At the PBEsol on rescaled r²SCAN geometries level, cleavage fracture on a (0001) plane decorated with Al_Ru substitutional defects in Ru (P63/mmc, No. 194) (7.9 Al per nm² or 1 per 2 primitive cells of the plane, neutral cell, cut between atomic planes 2.13 Å apart) (remark: not checked against measurements; may be of another magnetic state) shows a change in the rigid work of separation per Al atom (from the pure crystal's) of -0.95 eV, a peak traction (in rigid separation, estimated at r2SCAN's peak opening) of 35.2 GPa and a relative change in the peak traction (from the pure crystal's, estimated at r2SCAN's peak opening) of -16.3 %.
At the r²SCAN+rVV10 on r²SCAN geometries level, cleavage through a sheet of Al on Cu sites in the (111) plane of Cu (Fm-3m) (2.01 Al per nm² or 1 per 9 primitive cells of the plane, neutral cell, cut between atomic planes 2.06 Å apart) (remark: not checked against measurements) shows a change in the rigid work of separation per Al atom (from the pure crystal's) of -0.21 eV, a peak traction (in rigid separation, estimated at r2SCAN's peak opening) of 23.9 GPa and a relative change in the peak traction (from the pure crystal's, estimated at r2SCAN's peak opening) of -0.7 %.